compound  symmetry  case  functional  remark  formation energy E_f [eV]
La₆SnBi  P4/mmm  neutral point defect Bi_La (next to 2 Bi, 8 La and 2 Sn), 32-atom cell, from the pure elements  HSE06 hybrid DFT  doubtful: it includes the strain energy of another functional's geometry  -1.30
TaIrZn2  I-4m2  neutral Ta-on-Ir antisite, 32-atom cell, from the pure elements  PET-OMAD-S (machine-learned potential)  -  2.34
Ti₂Si₂MoC₅  R3m  neutral point defect Ti_Si (site 2 of 2), 40-atom cell, from the pure elements  HSE06 hybrid DFT  doubtful: it includes the strain energy of another functional's geometry  -0.23
TiSiO₄  F4̄3m  neutral point defect Si_Ti, 24-atom cell, from the pure elements  WC  -  1.87
Ca4MgSe5  R-3m  neutral Mg-on-Ca antisite (site 2 of 2), 30-atom cell, from the pure elements  MACE-MPA-0 (machine-learned potential)  -  1.79
Pd₃SbO₈  R3̄m  neutral point defect Sb_Pd, 24-atom cell, from the pure elements  OFR2  doubtful: it includes the strain energy of another functional's geometry  -2.08
Ni₂Mo₃O₈  P6₃mc  neutral point defect V_Mo, 26-atom cell, from the pure elements  r2SCAN+rVV10  -  4.77
ScMnFe₄  F4̄3m  neutral point defect Fe_Mn, 24-atom cell, from the pure elements  DFT (PBEsol)  -  -0.17
SrZnGa₂Sn  Imm2  neutral point defect Snᵢ, 25-atom cell, from the pure elements  PET-OMat-S (machine-learned potential)  -  2.49
Pt₃NiAl₄  P4/mmm  neutral point defect V_Pt (14-fold site), 32-atom cell, from the pure elements  HSE06 hybrid DFT  doubtful: it includes the strain energy of another functional's geometry  1.35
ordered BaAl₂Si₁.₅Ge₀.₅  P4̄m2  neutral point defect V_Si (5-fold site), 30-atom cell, from the pure elements  PET-MAD-S 1.6 (machine-learned potential)  -  1.91
Li₂Cu₂TiS₄  I4̄2m  neutral point defect V_S, 36-atom cell, from the pure elements  vdW-DF-C09  doubtful: it includes the strain energy of another functional's geometry  4.18
BaPdCuSb₂  P4/nmm  neutral point defect Cu_Sb (5-fold site), 30-atom cell, from the pure elements  r2SCAN meta-GGA  -  2.36
TiNb₂WAl₁₂  Cmm2  neutral point defect V_Nb (site 2 of 2), 48-atom cell, from the pure elements  PET-MAD-S 1.6 (machine-learned potential)  -  2.85
ordered Sn₀.₅Ge₀.₅Se₀.₅Te₀.₅  R3m  neutral point defect Te_Se, 28-atom cell, from the pure elements  optB88-vdW  doubtful: it includes the strain energy of another functional's geometry  0.58
Cu₄MnSi₂S₇  P1  neutral point defect V_S (site 4 of 4), 28-atom cell, from the pure elements  r2SCAN meta-GGA  -  2.84